{"compound": "gas-phase formation of IrH(CO)₃ and BH₂CH₂CHCH₂ from Ir(CH₂CHCH₂)(CO)₃ and BH₃ via ligand exchange", "method": "transition-state theory with Eckart tunneling on r²SCAN-D4//ωB97X-D3(BJ)", "remark": "not checked against measurements; a lower saddle may exist", "log10 of the rate constant in cm³ molecule⁻¹ s⁻¹ (100 °C, high-pressure limit)": -16.5, "log10 of the rate constant in cm³ molecule⁻¹ s⁻¹ (200 °C, high-pressure limit)": -15.6, "log10 of the rate constant in cm³ molecule⁻¹ s⁻¹ (300 °C, high-pressure limit)": -14.9, "log10 of the rate constant in cm³ molecule⁻¹ s⁻¹ (400 °C, high-pressure limit)": -14.4}
{"compound": "the reaction CNH2* → NH2* + C* on Al/Sc-terminated Al3Sc(111)", "method": "harmonic transition-state theory on optB88-vdW//rev-vdW-DF2", "remark": "the same calculation in rev-vdW-DF2 missed its lab check on barriers", "log10 of the forward rate constant in s⁻¹ (200 °C)": 2.1, "log10 of the forward rate constant in s⁻¹ (300 °C)": 4.1, "log10 of the forward rate constant in s⁻¹ (400 °C)": 5.6}
{"compound": "cleavage of free InH(OH₂)⁺ into In(OH₂) and H with the charge retained on the H fragment", "method": "ωB97M-V//ωB97X-D3(BJ)", "remark": "not checked against measurements", "dissociation energy at 0 K [eV]": 8.87}
{"compound": "bond-breaking step that turns adsorbed IrHF₅ into adsorbed IrF₅ plus hydrogen adatom on Al/Ir-terminated IrAl(110)", "method": "harmonic transition-state theory on optB88-vdW//rev-vdW-DF2", "remark": "the same calculation in rev-vdW-DF2 missed its lab check on barriers", "log10 of the forward rate constant in s⁻¹ (200 °C)": 12.9, "log10 of the forward rate constant in s⁻¹ (300 °C)": 12.9, "log10 of the forward rate constant in s⁻¹ (400 °C)": 12.9, "log10 of the backward rate constant in s⁻¹ (300 °C, per site at unit coverages)": 3.3}
{"compound": "H scission step BH₂OC(CF₃)(CHC(CF₃)(O))* → BHOC(CF₃)(CHC(CF₃)(O))* + H* on the (211) facet of Ir", "method": "RPBE//rev-vdW-DF2", "remark": "a bond is so stretched that an adsorbate may be little more than its pieces; the barrier may be far too high, as the path may not begin at the reactant's lowest pose", "activation barrier from the adsorbed reactant [eV]": 1.00}
{"compound": "bond-breaking step that turns adsorbed NH₃ into adsorbed NH₂ plus hydrogen adatom on Co/Si-terminated CoSi₂(110)", "method": "r²SCAN+rVV10//rev-vdW-DF2", "remark": "the same calculation in rev-vdW-DF2 missed its lab check", "activation barrier from the adsorbed reactant [eV]": 0.92, "energy of the transition state relative to the gas-phase reactant [eV]": -0.21}
{"compound": "dissociative electron attachment to gas-phase AlH(NCO) producing AlH⁻ and NCO", "method": "r²SCAN-D4//ωB97X-D3(BJ)", "remark": "not checked against measurements", "thermochemical threshold energy at 0 K [eV]": 3.63}
{"compound": "gas-phase reaction Co(iPr-dad)2 → Co(iPr-dad) + iPr-dad", "system": "iPr-dad: 1,4-diisopropyl-1,4-diazabutadiene", "method": "ωB97M-V//PBE0-D3(BJ)", "remark": "not checked against measurements; spin-contaminated; a ground state's spin is unsure", "reaction enthalpy at 298 K [kJ/mol]": 308.9}
{"compound": "a 2-atom Rh cluster on a free monolayer of MoS2, with one top S in 16 missing", "system": "lowest form found, unreacted with the surface", "method": "rev-vdW-DF2", "remark": "the same calculation in r2SCAN+rVV10 missed its lab check", "energy per atom relative to the bulk metal [eV]": 1.62, "binding energy per atom against free atoms (positive if bound) [eV]": 4.49}
{"compound": "decomposition of surface-bound CO₂ to surface-bound CO and O on Ru(0001) already carrying 9.8 O adatoms per nm²", "system": "1.02 nm² cell", "method": "harmonic transition-state theory on r²SCAN+rVV10//rev-vdW-DF2", "remark": "the same calculation in rev-vdW-DF2 missed its lab check on clean surfaces' barriers", "log10 of the forward rate constant in s⁻¹ (200 °C)": 2.9, "log10 of the forward rate constant in s⁻¹ (300 °C)": 4.3, "log10 of the forward rate constant in s⁻¹ (400 °C)": 5.3, "log10 of the backward rate constant in s⁻¹ (300 °C, per site at unit coverages)": 0.3, "log10 of the reaction probability per collision from the gas (300 °C, if the layer doesn't block it)": -7.5}
{"compound": "CaSi2", "space_group": "R-3m", "system": "0.2 at.% excess Ca", "method": "RPBE + transition-state theory with r²SCAN vibrations", "remark": "the same calculation in r2SCAN missed its lab check on diffusion in compounds; a lower path may exist; may not be converged with the cell's size", "Arrhenius activation energy at 300 °C of the net-transport (not tracer) diffusivity of Ca (along c) [eV]": 3.32, "log10 of the net-transport (not tracer) diffusivity of Ca in cm²/s at 100 °C (along c)": -54.6, "log10 of the net-transport (not tracer) diffusivity of Ca in cm²/s at 300 °C (along c)": -37.0, "log10 of the net-transport (not tracer) diffusivity of Ca in cm²/s at 400 °C (along c)": -32.7}
{"compound": "ionizing electron–MgF(NH₂) collision in the gas phase that yields the MgF cation, a neutral NH₂ fragment and 2 free electrons", "method": "r²SCAN-D4//ωB97X-D3(BJ)", "remark": "not checked against measurements", "thermochemical threshold energy at 0 K [eV]": 11.18}
{"compound": "gas-phase reaction Al(iBu)3 + NH3 → Al(iBu)2(NH2) + isobutane", "method": "r²SCAN-D4//PBE0-D3(BJ)", "remark": "not checked against measurements; the barrier from the reactants' complex may be much higher", "activation enthalpy at 298 K (one step, from separated reactants) [kJ/mol]": -0.6}
{"compound": "methylated a-SiO₂ (SiOCH model) with 2.8 Si-CH₃ and 1.4 OH per nm²", "system": "reaction [C5H9O2]* + Ru(tmm)(CO)3 → [C5H9O2]Ru(tmm)(CO)2* + CO (Ru(tmm)(CO)3 = tricarbonyl(trimethylenemethane)ruthenium) at a full inhibitor layer of pivalic acid (bound by tBuCOOH + OH* → C5H9O2* + H2O; 0.7 per nm²), 1.45 nm² cell", "method": "r²SCAN+rVV10", "remark": "not checked against measurements; an unconfirmed saddle; one patch of a glass that a learned potential made; the slab may have a lower form", "transition-state energy (relative to the separated reactants) [eV]": 1.63, "activation barrier (from the adsorbed state) [eV]": 2.18}
{"compound": "isolated system of one neutral carbon atom and one neutral nickel atom", "system": "lowest electronic state found, relative to the separate atoms", "method": "scalar-relativistic r²SCAN", "remark": "not checked against measurements", "interaction energy (1.4 Å apart) [eV]": -3.102}
{"compound": "model ruthenium native oxide, disordered RuO₂ on Ru(0001), OH density 3.8 per nm²", "system": "inhibitor layer of (dimethylamino)trimethylsilane (bound by SiMe3(NMe2) + H* → SiC3H9* + C2H7N), 1.57 nm² cell", "method": "r²SCAN+rVV10", "remark": "this method missed its lab check on layers' densities and losses; one patch of a glass that a learned potential made", "saturation coverage (until sites run out or further molecules gain over 0.7 eV less than the first) [molecules per nm²]": 2.5}
{"compound": "missing O atom near the interface of amorphous HfO₂ with amorphous SiO₂", "system": "5.5 Å into the amorphous HfO2 from interface 1, at a site bonded to 3 Hf", "method": "HSE06", "remark": "one site in one model; a lower structure may be missing; this method missed its lab check", "transition level above valence band of amorphous HfO2 (+2/+1) [eV]": 3.72, "transition level below conduction band of amorphous HfO2 (+2/+1) [eV]": 1.84, "transition level above valence band of amorphous SiO2 (+2/+1) [eV]": 4.46, "transition level below conduction band of amorphous SiO2 (+2/+1) [eV]": 3.01}
{"compound": "gas-phase reaction e + CrOF → CrF + O⁺ + 2e", "method": "ωB97M-V//ωB97X-D3(BJ)", "remark": "not checked against measurements", "thermochemical threshold energy at 0 K [eV]": 18.62}
{"compound": "NH₂/NH₃-terminated AlN(0001) (3:1 ratio, all surface Al atoms capped)", "system": "band of the wag of NH2 bonded to Al (mixed with the rock of NH2 bonded to Al; the 2nd highest in wavenumber of 3 such; 2 modes per cell), 1.0 nm² cell", "method": "r²SCAN+rVV10", "remark": "not checked against measurements; the slab has an unscreened polarization field", "infrared intensity (per cell, field normal to the surface) [km/mol]": 0.1}
{"compound": "tin-doped o-Hf₀.₅Zr₀.₅O₂ (Pbcn), dopant content 37.5% of cation sites", "system": "stress-free, one quasi-random Sn12Hf10Zr10O64 cell", "method": "LDA", "remark": "not checked against measurements", "shortest edge of the pseudocubic cell [Å]": 4.885, "middle edge of the pseudocubic cell [Å]": 5.146, "longest edge of the pseudocubic cell [Å]": 5.613}
{"compound": "initially bare RuAl(110), after adsorbing 12.0 O per nm²", "system": "1.00 nm² cell", "method": "r²SCAN+rVV10", "remark": "a rebuilt layer, which a real surface needn't reach; r2SCAN+rVV10's magnetism here may be an artefact; this coverage is unstable against its neighbours, or a lower structure was missed", "mean Bader charge before the modification (surface Al bonded to 1 O of the added atoms) [e]": 2.16, "mean Bader charge after the modification (surface Al bonded to 1 O of the added atoms) [e]": 2.25, "mean length of the intact back bonds to Ru before the modification (surface Al bonded to 1 O of the added atoms) [Å]": 2.573, "mean length of the intact back bonds to Ru after the modification (surface Al bonded to 1 O of the added atoms) [Å]": 2.635}
{"compound": "isolated system of one neutral phosphorus atom and one neutral ruthenium atom", "system": "lowest electronic state found, relative to the separate atoms", "method": "scalar-relativistic ωB97M-V", "remark": "not checked against measurements", "interaction energy (1.1 Å apart) [eV]": 59.89, "interaction energy (1.2 Å apart) [eV]": 35.72, "interaction energy (1.3 Å apart) [eV]": 20.47, "interaction energy (1.4 Å apart) [eV]": 10.87, "interaction energy (1.5 Å apart) [eV]": 4.821, "interaction energy (1.6 Å apart) [eV]": 1.076}
{"compound": "isolated system of one neutral magnesium atom and one neutral tin atom", "system": "lowest electronic state found, positive if the Sn end is positive", "method": "scalar-relativistic r²SCAN", "dipole moment (0.2 Å apart) [D]": -1.37, "dipole moment (0.25 Å apart) [D]": -2.22, "dipole moment (0.3 Å apart) [D]": -0.09, "dipole moment (0.35 Å apart) [D]": 0.30, "dipole moment (0.4 Å apart) [D]": 0.26, "dipole moment (0.45 Å apart) [D]": 0.90}
{"compound": "InGaZnO₄ (amorphous, quench rate = 270 K/ps)", "system": "In atom (bonded to 5 O; 3.67 Å from the defect) at interstitial H (charge -1; as H on metal; nearest metals Zn at 1.7 Å, In at 1.8 Å, Zn at 2.9 Å, Ga at 3.2 Å and In at 3.4 Å)", "method": "r2SCAN", "remark": "such values missed their lab check, which had only other elements; a learned potential made the glass; usually not the lowest form at this charge; includes a lasting rearrangement of the glass", "quadrupole coupling C_Q of ¹¹⁵In [MHz]": 277, "field-gradient asymmetry η": 0.82}
{"compound": "otherwise H-covered Si(110)", "system": "band of the Si-H stretch of SiH3 bonded to Ge (2 modes per cell) at the reacting site after the step Si2H6(g) → SiH3* + SiH3* (at two bonded surface atoms (bare Ge and bare Ge)), 1.3 nm² cell", "method": "PBEsol", "remark": "not checked against measurements; the product may have lower forms; rough, from few k-points", "infrared intensity (per cell, summed over both in-plane directions) [km/mol]": 370}
{"compound": "a shorted capacitor of polar (Pca21) HfO2 (111) between Ru(0001) electrodes", "system": "6 cation planes thick, hcp Ru strained to fit the film, abrupt single-domain model, polarization counted from cubic fluorite, polarized from bottom to top, with one O vacancy in the outermost layer at the bottom interface, one per 45 Å², neutral cell, planes counted from the interface that the polarization points away from", "method": "r²SCAN+rVV10", "remark": "not checked against measurements", "mean cation Bader charge in cation plane 1 [e]": 2.49, "mean cation Bader charge in cation plane 2 [e]": 2.66, "mean cation Bader charge in cation plane 3 [e]": 2.66, "mean cation Bader charge in cation plane 4 [e]": 2.66, "mean cation Bader charge in cation plane 5 [e]": 2.66, "mean cation Bader charge in cation plane 6 [e]": 2.51}
{"compound": "isolated system of one neutral tin atom and one neutral tellurium atom", "system": "lowest electronic state found, head-on collision, by centre-of-mass energy", "method": "scalar-relativistic CCSD(T)", "remark": "not checked against measurements", "distance of closest approach (at 1 eV) [Å]": 1.979, "distance of closest approach (at 3 eV) [Å]": 1.910, "distance of closest approach (at 10 eV) [Å]": 1.755, "distance of closest approach (at 30 eV) [Å]": 1.534, "distance of closest approach (at 100 eV) [Å]": 1.250, "distance of closest approach (at 300 eV) [Å]": 1.002}
{"compound": "rock-salt MgO supercell with 8 of its 16 Mg atoms replaced by Sr", "system": "one quasi-random cell, stress-free, space group P1, pseudocubic axes a ≤ b ≤ c, single domain at 0 K and fixed strain", "method": "LDA", "remark": "not checked against measurements; r2SCAN+rVV10 misses the rise in permittivity seen in real (Be,Mg)O films", "permittivity between fields of ±1 MV/cm (along b)": 14.7, "polarization induced by 1 MV/cm (along b, in the stiffer sense) [μC/cm²]": 1.21, "energy density stored at 1 MV/cm (along b, in the stiffer sense) [J/cm³]": 0.60, "polarization induced by 1 MV/cm (along b, in the softer sense) [μC/cm²]": 1.23, "energy density stored at 1 MV/cm (along b, in the softer sense) [J/cm³]": 0.62}
{"compound": "gas-phase reaction SnHMe3 → SnHMe2 + Me", "method": "a collision-limit estimate on ωB97M(2)//PBE0-D3(BJ)", "remark": "not checked against measurements", "log10 of an upper bound on the high-pressure rate constant in s⁻¹ (200 °C)": -14.2, "log10 of an upper bound on the high-pressure rate constant in s⁻¹ (300 °C)": -8.5, "log10 of an upper bound on the high-pressure rate constant in s⁻¹ (400 °C)": -4.5}
{"compound": "a 6-atom Mo cluster on monolayer MoTe2", "method": "r²SCAN+rVV10", "remark": "this method missed its lab check; reactions weren't searched for, so a lower one may exist", "energy of a form that breaks surface bonds, relative to the lowest intact form [eV]": -1.32}
{"compound": "amorphous Si3N4 with 4.3 NH2 and 4.3 NH per nm²", "system": "reaction [C4H11O3Si]* + Ru(tmm)(CO)3 → [C4H11O3Si]Ru(tmm)(CO)2* + CO (Ru(tmm)(CO)3 = tricarbonyl(trimethylenemethane)ruthenium) at a full inhibitor layer of butyltrihydroxysilane (bound by Si(nBu)(OH)3 + NH2* → SiC4H11O3* + NH3; 3.4 per nm²), 1.16 nm² cell, gas at 10 Pa", "method": "transition-state theory on r²SCAN+rVV10", "remark": "not checked against measurements; its edge-sharing tetrahedra may be unusually reactive; one patch of a glass that a learned potential made; the slab has a lower form; with estimated vibrations", "log10 of the rate constant of desorption of the gaseous product in s⁻¹ (250 °C)": 12.8, "log10 of the reaction probability per collision (250 °C)": -19.9}
{"compound": "a free-standing (100) film of 6 cation layers cut from monoclinic (P21/c) Hf0.5Zr0.5O2", "system": "Hf and Zr in alternate planes, with 1 H2O taken up on each face per 27 Å² cell", "method": "r²SCAN on r²SCAN+rVV10 geometries", "remark": "the same calculation in r2SCAN+rVV10 missed its lab check", "surface energy (mean of both faces, relative to the crystal and free H2O at 0 K) [J/m2]": 0.76, "energy change from the bare film (per H2O taken up, negative if favorable) [eV]": -1.837}